r²SCAN gives Pt₂Ni (Pnma, No. 62) a magnetic moment of 0.54 Bohr magnetons per atom.